Simulation summary

band alignment (HSE06, as a correction to r²SCAN+rVV10) run on wurtzite beryllium selenide [#186], (10-10) surface plane, atoms: relaxed in HSE06, against: CdTe finished: HSE06 CBO vs. CdTe = 1.87 eV, HSE06 valence band offset (hole barrier) from CdTe = 0.68 eV, minimum band offset relative to CdTe (HSE06) = 0.68 eV